Crystal  System  Functional  Remark  Result
bare rutile SnO₂(110)  ordered monolayer of the carboxylic acid C7HF5O2 (R-COOH → RCOO* + H*, R = pentafluorophenyl, H* on a surface anion), grafting density 2.33 molecules/nm², 1 per simulation cell  BEEF-vdW on rev-vdW-DF2 geometries  this kind of calculation missed its lab check; sensitive to the slab's thickness; such changes were mostly too negative  work function change upon coating (vacuum level shift, no band bending) -1.20 eV
adsorbate-free α-Al₂O₃(11̄02)  ordered monolayer of the alcohol C4H10O (R-OH → RO* + H*, R = butyl, H* on a surface anion), grafting density 2.74 molecules/nm², 2 per simulation cell  optB88-vdW on rev-vdW-DF2 geometries  this kind of calculation missed its lab check; such changes were mostly too negative; protons moved, so the layer isn't quite the equation's product  work function change upon coating (vacuum level shift, no band bending) -1.32 eV
bare hexagonal La2O3(0001)  ordered monolayer of the carboxylic acid C11H5F17O2 (R-COOH → RCOO* + H*, R = 1H,1H,2H,2H-perfluorodecyl, H* on a surface anion), 2.49 molecules per nm², 1 per cell  rev-vdW-DF2  this kind of calculation missed its lab check; such changes were mostly too negative; includes a rearrangement of the surface  work function change upon coating (vacuum level shift, no band bending) 0.44 eV
uncoated wurtzite-phase ZnO (101̄0)  ordered monolayer of the alcohol C10H5F17O (R-OH → RO* + H*, R = 1H,1H,2H,2H-perfluorodecyl, H* on a surface anion), grafting density 2.98 molecules/nm², 1 per simulation cell  rev-vdW-DF2  this kind of calculation missed its lab check; such changes were mostly too negative; protons moved, so the layer isn't quite the equation's product  work function change upon coating (vacuum level shift, no band bending) 0.11 eV
bare (100) surface of ZrN  ordered monolayer of the phosphonic acid C8H19O3P (R-PO(OH)2 → RPO3H* + ½ H2, R = octyl), grafting density 3.18 molecules/nm², 1 per simulation cell  optB88-vdW on rev-vdW-DF2 geometries  this kind of calculation missed its lab check; such changes were mostly too negative; noisy by about 0.05 eV  coating-induced work function change 0.21 eV
unmodified palladium (111)  ordered monolayer of the thiol C8H18S (R-SH → RS* + ½ H2, R = octyl), grafting density 4.36 molecules/nm², 2 per simulation cell  BEEF-vdW on rev-vdW-DF2 geometries  this kind of calculation missed its lab check; r2SCAN+rVV10's magnetism here may be an artefact; such changes were mostly too negative  coating-induced work function change -1.48 eV
unmodified rhodium (111)  ordered monolayer of the carboxylic acid C12H25NO2 (R-COOH → RCOO* + ½ H2, R = 11-aminoundecyl), grafting density 4.6 molecules/nm², 2 per simulation cell  rev-vdW-DF2  this kind of calculation missed its lab check; such changes were mostly too negative  coating-induced work function change -2.32 eV
bare tetragonal SrTiO3(001), TiO2-ended  ordered monolayer of the sulfonic acid C4H10O3S (R-SO3H → RSO3* + H*, R = butyl, H* on a surface anion), grafting density 2.2 molecules/nm², 2 per simulation cell  BEEF-vdW on rev-vdW-DF2 geometries  this kind of calculation missed its lab check; such changes were mostly too negative  work function change upon coating (vacuum level shift, no band bending) -0.04 eV
unmodified aluminum (111)  ordered monolayer of the thiol C12H10S (R-SH → RS* + ½ H2, R = biphenyl-4-yl), grafting density 4.84 molecules/nm², 2 per simulation cell  BEEF-vdW on rev-vdW-DF2 geometries  this kind of calculation missed its lab check; such changes were mostly too negative; a thicker slab binds a little more weakly  coating-induced work function change -0.65 eV
unmodified tantalum (110)  ordered monolayer of the thiol C12H10S (R-SH → RS* + ½ H2, R = biphenyl-4-yl), grafting density 4.35 molecules/nm², 2 per simulation cell  rev-vdW-DF2  this kind of calculation missed its lab check; such changes were mostly too negative  coating-induced work function change -1.95 eV
bare θ-TaN(0001), ending in Ta  ordered monolayer of the thiol C18H38S (R-SH → RS* + ½ H2, R = octadecyl), 4.48 molecules per nm², 1 per cell  BEEF-vdW on rev-vdW-DF2 geometries  this kind of calculation missed its lab check; such changes were mostly too negative  coating-induced work function change -1.86 eV
bare (1̄11) surface of the monoclinic polymorph of ZrO₂  ordered monolayer of the phosphonic acid C11H26NO3P (R-PO(OH)2 → RPO3H* + H*, R = 11-aminoundecyl, H* on a surface anion), grafting density 4.51 molecules/nm², 2 per simulation cell  BEEF-vdW on rev-vdW-DF2 geometries  this kind of calculation missed its lab check; such changes were mostly too negative; a proton has passed between the heads, so the equation gives their average form  work function change upon coating (vacuum level shift, no band bending) -1.09 eV